Q: What does LDA give for the La-Pd-Al-In compound LaPd4AlIn in I-4m2, No. 119 (remark: doubtful: it includes the strain energy of another functional's geometry)?
A: The energy of mixing from LaPd4In2 and LaPd4Al2 in the I4/mmm structure is 10.3 meV/atom.